DFT results

Task: estimate the RPBE//r²SCAN+rVV10 result for the removal of one surface atom as RuF4(g) on F-covered Ru(10-10) at a coverage of 17.4 F atoms/nm², starting from the clean surface (0.92 nm² supercell) (remark: not checked against measurements; a rebuilt layer, which a real surface needn't reach; an upper bound; its electronic state is in doubt; r2SCAN+rVV10's magnetism here may be an artefact).
Answer: removal energy (at the easiest site found, with any ligands taken from the surface) -0.21 eV

Task: estimate the RPBE//r²SCAN+rVV10 result for the removal of one surface atom as SiI2(g) on Si(110) with one H on every top Si atom after H→I exchange of 4.8 per nm² (1.25 nm² supercell) (remark: not checked against measurements; an upper bound).
Answer: removal energy (at the easiest site found, with any ligands taken from the surface) 2.60 eV